Computed values

Formula  Space group  Functional  Result
CuAl$_2$GeO$_6$  P$\bar{3}$m1  MS2  DOS within ~0.2 eV of E$_F$ 0.329 states/eV per atom; spin polarization near the Fermi level -94.36 %; maximum spin magnetic moment on a single atom 0.778 μ_B
Y4CuZn  P4/mmm  r2SCAN meta-GGA  DOS within ~0.2 eV of E$_F$ 1.146 states/eV per atom
NbPd$_2$  Immm  r2SCAN meta-GGA  DOS within ~0.2 eV of E$_F$ 0.596 states/eV per atom; average band velocity magnitude at E$_F$ 5.670 10⁵ m/s
HfTiAs  P-62m  DFT (PBEsol)  DOS within ~0.2 eV of E$_F$ 0.958 states/eV per atom
Ti2CoPd2Si4  P-3m1  LDA (VWN)  DOS within ~0.2 eV of E$_F$ 0.591 states/eV per atom
Ti$_2$Si$_2$MoC$_5$  P3m1  WC  DOS within ~0.2 eV of E$_F$ 0.380 states/eV per atom
Ag4SeO5  I4/m  SG4  DOS within ~0.2 eV of E$_F$ 0.411 states/eV per atom
Mn$_2$Au$_4$Ni$_3$  C2/m  HISS  DOS within ~0.2 eV of E$_F$ 0.233 states/eV per atom; spin polarization near the Fermi level -9.38 %; maximum spin magnetic moment on a single atom 4.423 μ_B